Calculated properties

formula  case  method  remark  0 K thermochemical threshold energy [eV]
gas-phase dissociative ionization e⁻ + Hdmamp → (CH3)2NCH2C(CH3)2 + OH⁺ + 2 e⁻  parent molecule: 1-dimethylamino-2-methyl-2-propanol  CCSD(T)//ωB97X-D3(BJ)  -  16.99
gas-phase ion-pair formation e⁻ + HfI(NMe2) → HfI⁻ + NMe2⁺ (rearranged) + e⁻  -  PBE0-D3(BJ)//ωB97X-D3(BJ)  not checked against measurements  9.09
the gas-phase ion-pair formation e⁻ + Pd(O2CH)2 → Pd(O2CH)⁺ + O2CH⁻ + e⁻  -  CCSD(T)//ωB97X-D3(BJ)  not checked against measurements; spin-contaminated  9.06
gas-phase dissociative electron attachment e⁻ + MgCp(tBu) → Mg(tBu) + Cp⁻  -  r2SCAN-D4//ωB97X-D3(BJ)  not checked against measurements  1.70
gas-phase dissociative electron attachment e⁻ + Te(NEtMe)2 → Te(NEtMe) + NEtMe⁻  -  PBE0-D3(BJ)//ωB97X-D3(BJ)  not checked against measurements  1.13
the gas-phase dissociative electron attachment e⁻ + Co(iPr-amd)2 → Co(iPr-amd)⁻ + iPr-amd  iPr-amd: N,N'-diisopropylacetamidinato  r2SCAN-D4//ωB97X-D3(BJ)  not checked against measurements; a ground state's spin is unsure  3.48
gas-phase dissociative ionization e⁻ + NiCl2(OMe2) → NiCl(OMe2)⁺ + Cl + 2 e⁻  -  CCSD(T)//ωB97X-D3(BJ)  not checked against measurements  10.96
gas-phase dissociative electron attachment e⁻ + Se(NH2)(NEt2) → Se(NH2)⁻ + NEt2  -  ωB97M-V//ωB97X-D3(BJ)  not checked against measurements  0.57
the gas-phase dissociative ionization e⁻ + Ti(NMe2)3(O2CH) → Ti(NMe2)2(O2CH)⁺ + NMe2 + 2 e⁻  -  PBE0-D3(BJ)//ωB97X-D3(BJ)  not checked against measurements  8.74
dissociative electron ionisation of an isolated ZrF4(C2H4) molecule into ZrF4⁺, neutral C2H4 and 2 outgoing electrons  -  CCSD(T)//ωB97X-D3(BJ)  not checked against measurements  14.44
gas-phase dissociative electron attachment e⁻ + TeMePh → TeMe + Ph⁻  -  PBE0-D3(BJ)//ωB97X-D3(BJ)  not checked against measurements  1.73
gas-phase dissociative ionization e⁻ + SbCl2(OtBu) → SbCl2⁺ + OtBu + 2 e⁻  -  r2SCAN-D4//ωB97X-D3(BJ)  not checked against measurements  11.28
gas-phase ion-pair formation e⁻ + MgPhCl → MgPh⁺ + Cl⁻ + e⁻  -  B2GP-PLYP-D3(BJ)//ωB97X-D3(BJ)  not checked against measurements  7.82
the gas-phase dissociative ionization e⁻ + RuH(iPr-amd)(CO)2 → Ru(iPr-amd)(CO)2⁺ + H + 2 e⁻  iPr-amd: N,N'-diisopropylacetamidinato  PBE0-D3(BJ)//ωB97X-D3(BJ)  not checked against measurements; a ground state's spin is unsure  9.65
gas-phase dissociative electron attachment e⁻ + LaEt3 → LaEt2⁻ (rearranged) + C2H5  -  PBE0-D3(BJ)//ωB97X-D3(BJ)  not checked against measurements  2.10
dissociative electron attachment to gas-phase MoCl5(NiPr2) forming NiPr2⁻ and MoCl5  -  ωB97M-V//ωB97X-D3(BJ)  not checked against measurements; spin-contaminated  0.34
gas-phase dissociative ionization e⁻ + GeMe3(NiPr2) → GeMe3⁺ + NiPr2 + 2 e⁻  -  PBE0-D3(BJ)//ωB97X-D3(BJ)  not checked against measurements  9.22
gas-phase dissociative ionization e⁻ + TiCl3(hmds) → TiCl2(hmds)⁺ (rearranged) + Cl + 2 e⁻  hmds: bis(trimethylsilyl)amido  r2SCAN-D4//ωB97X-D3(BJ)  not checked against measurements  10.49
the gas-phase dissociative electron attachment e⁻ + Mn(OH)(acac) → Mn(OH) + acac⁻  acac: acetylacetonato  B2GP-PLYP-D3(BJ)//ωB97X-D3(BJ)  not checked against measurements  1.77
the gas-phase ion-pair formation e⁻ + Ti(SiH3)(NMe2)3 → Ti(NMe2)3⁺ + SiH3⁻ + e⁻  -  r2SCAN-D4//ωB97X-D3(BJ)  not checked against measurements  6.59
gas-phase ion-pair formation e⁻ + MoCl5(hmds) → MoCl5⁻ + hmds⁺ (rearranged) + e⁻  hmds: bis(trimethylsilyl)amido  B2GP-PLYP-D3(BJ)//ωB97X-D3(BJ)  not checked against measurements  3.71
gas-phase ion-pair formation e⁻ + Ta(NEt)Cl3 → Ta(NEt)Cl2⁺ + Cl⁻ + e⁻  -  CCSD(T)//ωB97X-D3(BJ)  not checked against measurements  9.12
gas-phase reaction e + TaF4(NiPr2) → TaF3(NiPr2)⁺ + F + 2e with rearrangement of the fragment ion  -  ωB97M-V//ωB97X-D3(BJ)  not checked against measurements  12.13
the gas-phase dissociative ionization e⁻ + MoO2(NH2)(iPr-amd) → MoO(NH2)(iPr-amd) + O⁺ + 2 e⁻  iPr-amd: N,N'-diisopropylacetamidinato  PBE0-D3(BJ)//ωB97X-D3(BJ)  not checked against measurements  19.49
gas-phase dissociative ionization e⁻ + MgCp(iPr) → Mg(iPr)⁺ + Cp + 2 e⁻  -  CCSD(T)//ωB97X-D3(BJ)  not checked against measurements  9.94
the gas-phase ion-pair formation e⁻ + Ni(CO)2(CNMe) → Ni(CO)(CNMe)⁻ + CO⁺ + e⁻  CNMe: methyl isocyanide  CCSD(T)//ωB97X-D3(BJ)  not checked against measurements; some of this molecule's thresholds have a large triples correction; spin-contaminated  15.22
gas-phase dissociative ionization e⁻ + VPhCl3 → VCl3 + Ph⁺ + 2 e⁻  -  PBE0-D3(BJ)//ωB97X-D3(BJ)  not checked against measurements  10.41
gas-phase dissociative ionization e⁻ + CrO2(OiPr)2 → CrO2(OiPr)⁺ (rearranged) + OiPr + 2 e⁻  -  B2GP-PLYP-D3(BJ)//ωB97X-D3(BJ)  not checked against measurements  11.60
the gas-phase dissociative electron attachment e⁻ + SeCl(NHtBu) → SeCl + NHtBu⁻  -  PBE0-D3(BJ)//ωB97X-D3(BJ)  not checked against measurements  1.91
gas-phase dissociative ionization e⁻ + NbCl4(OiPr) → NbCl4 + OiPr⁺ (rearranged) + 2 e⁻  -  PBE0-D3(BJ)//ωB97X-D3(BJ)  not checked against measurements  8.93
gas-phase dissociative ionization e⁻ + AlMe2(OPh) → AlMe2⁺ + OPh + 2 e⁻  -  CCSD(T)//ωB97X-D3(BJ)  not checked against measurements  10.64
gas-phase dissociative ionization e⁻ + TeMe(NHtBu) → Te(NHtBu)⁺ + CH3 + 2 e⁻  -  PBE0-D3(BJ)//ωB97X-D3(BJ)  not checked against measurements; a ground state's spin is unsure  9.57